Q: What does HISS give for an O vacancy with added Se near the interface of amorphous SiO2 on amorphous InGaZnO4 (0.8 Å into the amorphous InGaZnO4 from interface 1) (remark: one site in one model; not checked against measurements)?
A: The energy required to remove the Se atom to a free neutral atom at fixed defect charge +1 is 2.93 eV and the energy required to remove the Se atom to a free neutral atom at fixed defect charge 0 is 3.95 eV.